Fe-Al compound Fe4Al3 (space group I4/mmm, tetragonal), (001)-oriented surface by DFT (r2SCAN) → workfunction 3.89 eV